{"compound": "Ni(bipyridine)[Pt(CN)4]", "method": "PBE-D4", "E_bind(SO₂) [kJ/mol]": 68.5, "E_bind(N₂O) [kJ/mol]": 28.8, "volumetric mass density [g/cm^3]": 1.41, "diameter of the largest free sphere (Df) [angstrom]": 3.9}